Computed values

MnFe$_2$Ni$_9$ in Cmmm, +1.5% biaxial strain in the (100) plane
functional: LAK
near-Fermi-level density of states (DOS, window half-width ≈ 0.4 eV): 0.412 states/eV per atom
spin polarization near the Fermi level: -38.57 %
largest single-site spin moment (m$_{max}$): 3.660 μ_B

Co$_3$Pd in C2/m, -1.5% biaxial strain in the (001) plane
functional: MEAM (force field)
strain-induced change in total energy: 9.802 meV atom⁻¹
mean in-plane stress σ$_∥$ (positive = tensile): -8.994 GPa

SiGe in P6$_3$/mmc
functional: PBE
average electron speed at the Fermi level: 11.71 10⁵ m/s
structural energy difference relative to the Pmm2 form: 318.4 meV atom⁻¹

wurtzite BeTe in P63mc, -3.6% biaxial strain in the (0001) plane
functional: HSE06@PBE
theoretical minimum direct band gap: 3.541 eV
experimental value: unstrained BeTe (zinc blende, F-43m): smallest direct gap = 4.1 eV (300 K, optical reflection)

Y$_2$GaScN$_4$ in P3m1, at 3 GPa
functional: GLLB-SC
theoretical minimum direct band gap: 2.011 eV

VCl$_2$ in C2/m
functional: PBE+D3(BJ)
CBM effective mass: 1.69 m_0

LiMnSeTe in Cm, +3% uniaxial strain along [100]
functional: PBE
near-Fermi-level density of states (DOS, window half-width ≈ 0.4 eV): 0.221 states/eV per atom
largest single-site spin moment (m$_{max}$): 4.316 μ_B

IrCo in P63/mmc, +3.6% biaxial strain in the (0001) plane
functional: PBE
remark: not the ground state
near-Fermi-level density of states (DOS, window half-width ≈ 0.2 eV): 1.517 states/eV per atom
average electron speed at the Fermi level: 2.872 10⁵ m/s
spin polarization near the Fermi level: -21.47 %
largest single-site spin moment (m$_{max}$): 1.666 μ_B
strain-induced change in total energy: 57.08 meV atom⁻¹
mean in-plane stress σ$_∥$ (positive = tensile): 17.59 GPa

Gd$_2$Mn$_{12}$As$_7$ in P$\bar{6}$
functional: PBE+U
magnetic moment per atom: 0.65 μB per atom

HfTi5C3N3 in Cm
functional: PBEsol
near-Fermi-level density of states (DOS, window half-width ≈ 0.4 eV): 0.301 states/eV per atom

CdZnO$_2$ in P$\bar{4}$m2, -2.4% biaxial strain in the (001) plane
functional: HSE06
theoretical minimum direct band gap: 1.406 eV

YLuTa$_2$O$_8$ in P2, -2.4% biaxial strain in the (010) plane
functional: r²SCAN
theoretical band gap E$_g$: 4.55 eV